Calculations on orthorhombic ZnSc₂In [Pmmm, orthorhombic] with WC yield a density of states N(E) averaged over approximately E_F ± 0.2 eV of 0.745 states/eV per atom and an average band velocity magnitude at E_F of 2.782 10⁵ m/s.